Simulation summary

compound; symmetry; functional; formation energy [eV per atom]
Y4Zr5W2C8; P2/m; r²SCAN; -0.68